DFT results

crystal & space group & case & theory & remark & result \\
\hline
interstitial C near the interface of nitrided SiO2 on the polar faces of 4H-SiC & - & 5.5 Å into the amorphous SiO2 from interface 1, the Si face, (0001), of 4H-SiC against nitrided SiO2, bonded to 1 O + 1 Si at charge +2, bonded to 1 O + 2 Si at charge -1 & HISS & one site in one model; shallow levels aren't counted; includes a wider rearrangement of the stack; the defect moves or rebonds away from this site & favoured charge state with the Fermi energy at the 4H-SiC VBM 2 e; stable defect charge in the n-type limit (E_F = E_CBM) of 4H-SiC -1 e \\
Ca-deficient perovskite CaTiO3 with 1 Ca-site vacancy and 2 Ca-site Bi per 8 f.u. & - & lowest arrangement found, stress-free, space group Pm, pseudocubic axes a ≤ b ≤ c & PBEsol on r²SCAN+rVV10 geometries & not checked against measurements & avg. Ti Born effective charge (BEC, aa component) 6.87 e; average Born effective charge of Ti along the b axis 6.60 e; site-averaged BEC of Ti along c 6.55 e; avg. O Born effective charge (BEC, aa component) -3.19 e; average Born effective charge of O along the b axis -3.10 e; site-averaged BEC of O along c -3.16 e \\
reaction Rh(MeCp)(chd)* → Rh(cyclo[CH2CHCHCHCHCH])(MeCp)* + H* on Rh(211) & - & chd: 1,3-cyclohexadiene & harmonic transition-state theory on r²SCAN+rVV10//rev-vdW-DF2 & the same calculation in rev-vdW-DF2 missed its lab check on barriers; an adsorbate's ring lies on the surface, and has nearly left its metal; DFT didn't follow the whole path; the slab's lower magnetic state isn't used & log10 of the forward rate constant in s⁻¹ at 200 °C 11.9; log10 of the forward rate constant in s⁻¹ at 300 °C 12.1; log10 of the forward rate constant in s⁻¹ at 400 °C 12.2 \\
single Ir adatom on monolayer WSe2 & - & - & r²SCAN+rVV10 & - & nearest Se neighbor distance in the transition-state geometry of the most favorable hop 2.24 Å; z_TS − z_top(clean) for the lowest-barrier hop 1.88 Å; net Bader charge at the saddle point of the lowest-energy hopping path -0.12 e; size of the adatom's Hirshfeld spin moment at the activated state of the easiest hop 0.96 μB \\
amorphous In-Ga-Zn oxide (In:Ga:Zn = 1:4:1) & - & O atom (bonded to 3 Ga at 1.84 to 1.88 Å), defect-free, quenched sample 5 & LAK on r²SCAN geometries & such values missed their lab check; a learned potential made the glass & ¹⁷O NMR quadrupolar coupling parameter C_Q 5.04 MHz \\
amorphous oxide of Ga and Zn in the atomic ratio 2:1 & - & O atom (bonded to 3 Ga; 3.74 Å from the defect) at an O vacancy (charge 0; the missing O was bonded to 2 Ga and 1 Zn; nearest metals Ga at 1.6 Å, Zn at 1.8 Å, Ga at 2.3 Å, Ga at 2.5 Å and Zn at 3.4 Å) & LAK on r²SCAN geometries & such values missed their lab check; a learned potential made the glass & ¹⁷O NMR quadrupolar coupling parameter C_Q 5.41 MHz \\
As2Se3 (amorphous) & - & reaction As-As + HF → As-F + H-As of one molecule with one As-As bond, at one 2.46 Å bond picked as typical, with the attacked As bonded to 2 Se and 1 As, and the leaving As to 2 Se and 1 As at angles of 88° and 105° to the bond & rev-vdW-DF2 on r²SCAN+rVV10 geometries & not checked against measurements; a learned potential made the glass & relative energy ΔE of the reactant complex (free gas + empty glass = 0) -0.41 eV \\
amorphous phase of In-Ga-Zn-O with 2:1:3 cation stoichiometry & - & Zn atom (bonded to 4 O and 1 H; to 4 O without the defect; 1.92 Å from the defect) at interstitial H (charge -1; as H on metal; nearest metals Zn at 1.5 Å, Zn at 1.8 Å, Zn at 1.9 Å, Zn at 2.9 Å and Zn at 3.4 Å) & r²SCAN & not checked against measurements; a learned potential made the glass; usually not the lowest form at this charge; includes a lasting rearrangement of the glass; without the cell's charged background, about 0.2 eV higher per unit of positive charge; with the core hole its sign may differ & initial-state contribution to the Zn 1s binding energy shift from the average over Zn atoms in the defect-free film 0.05 eV; Zn 1s binding energy shift without final-state effects, relative to the same atom in the absence of the defect -0.12 eV \\
(101) surface of α-cristobalite SiO2 with 4.9 Q³ silanols/nm² & - & band of the O-H stretch of hydrogen-bonded OH bonded to Si (one mode per cell) at the reacting site before the step O-HfCl3* + N2H4 → O-HfCl2(NHNH2)* + HCl (earlier: HfCl4 binds at O-H and loses Cl as HCl), 1.6 nm² cell & r²SCAN+rVV10 & - & mean length of the bonds involved in the stretch 0.969 Å; axial component of the bond's Cartesian interatomic force constant 45.3 eV/Å²; H···Cl hydrogen-bond length 2.26 Å \\
SiGe (space group F-43m) doped with Se to 1.5×10²¹ cm⁻³ (6.25% substitution of Ge) & - & ordered alloy, periodic array of neutral dopants, at the undoped r2SCAN lattice, no spin-orbit coupling & LAK on r²SCAN geometries & not checked against measurements; its carriers are neither clearly free nor bound & L-valley energy relative to the conduction band minimum in the undoped host 0.450 eV \\
zircon-type hafnium silicate & - & P_{Si}-Ti_{Hf} complex, charge -1, spin 1, about Cs symmetry, nucleus: O with 1 P at 1.51 Å and 1 Hf at 2.13 Å, 2.73 Å from the atom with the most spin & HSE06 & - & isotropic ¹⁷O HFCC -13.8 MHz; anisotropic ¹⁷O hyperfine coupling constant b (A∥ = a + 2b) -1.18 MHz; ¹⁷O nuclear quadrupole coupling e²Qq/h -6.09 MHz; EFG asymmetry (V_xx − V_yy)/V_zz 0.16; spin-up minus spin-down electron count in the atom's Voronoi cell 0.026 electrons; integrated s spin density inside the atomic PAW sphere 0.003 electrons \\
wurtzite AlN & P63mc & Hf on Al's site next to Ti on Al's site, charge +1, spin 1/2, about Cs symmetry, nucleus: Ti with 4 N at 1.94 to 2.08 Å, part of the defect and with the most spin & HSE06 & transition-metal guests' couplings missed their lab check; the orbital term is left out, and may be large & ⁴⁷Ti anisotropic hyperfine coupling b (A∥ = a + 2b) 14.6 MHz \\
N2H4 adsorbed on bare wurtzite-phase ZnO(10-10) & - & coverage 0.75 per nm², intact & r²SCAN+rVV10 & - & net Bader charge of the adsorbate 0.16 e; E_vac(after adsorption) − E_vac(before adsorption) -1.05 eV \\
reaction NiCp(NO)(g) + 4 N2O(g) → Ni(s) + 5 CO(g) + 5/2 H2(g) + 9/2 N2(g) & - & - & RPBE//rev-vdW-DF2 & this method missed its lab check, putting depositions too far uphill & electronic reaction energy ΔE_r -6.22 eV; reaction free energy at 200 °C with each gas at 1 bar -12.14 eV; reaction free energy at 300 °C with each gas at 1 bar -13.18 eV; reaction free energy at 400 °C with each gas at 1 bar -14.23 eV \\
Si0.5Ge0.5(100)-(2×1), with one H on each dimer atom & - & etch step (*Si)Si(OH)3 + H2O(g) → *SiH + Si(OH)4(g) (H2O breaking the last Si-Si back bond; once the site has reacted with 2 H2O), at the Si that starts bonded to O at 1.63, O at 1.64, O at 1.64 and Si at 2.35 Å, whose 2.35 Å bond breaks, 1.22 nm² cell & r²SCAN+rVV10 & may include the relief of strain in an etched pit; one random arrangement of the alloy & Δμ per cell along the outward normal (final minus initial surface, any gaseous product removed) 0.06 e Å \\
zinc-blende gallium arsenide & F-43m, No. 216 & Ga_{As}-N_{As} complex, charge +1, spin 1/2, about C1 symmetry, nucleus: As with 4 Ga at 2.44 to 2.47 Å, 4.16 Å from the atom with the most spin & DD-PBE0 on HSE06 geometries & - & quadrupole coupling constant e²qQ/h of ⁷⁵As 11.9 MHz; spin-up minus spin-down electron count in the atom's Voronoi cell 0.045 electrons \\